interstitial O in amorphous InGaZnO4 (at a site where it rests at charge 0 as a peroxide ion, with O bonded to Ga at 1.86 Å, Ga at 2.25 Å, and O bonded to Zn at 1.92 Å) was studied in r2SCAN (remark: a learned potential made the glass; not checked against measurements, and a related check on crystals missed; the RPA puts such levels lower in energy; one site in one model; includes a lasting rearrangement of the glass), where its (0/2-) CTL below the CBM equals 1.08 eV.